Computed values

orthorhombic terbium cobalt silicide TbCoSi2 (space group Cmcm) by DFT-r2SCAN -> unscreened Drude plasma frequency ħω_p 4.68 eV, minimum unscreened plasma energy over polarizations 2.75 eV, energy of the lowest plasmon mode 17.37 eV, solar absorptivity of the opaque material 47 %, visible light transmission (VLT) through a 10 nm film 37 %, hyperbolic spectral bandwidth Δ(ħω) 0.00 eV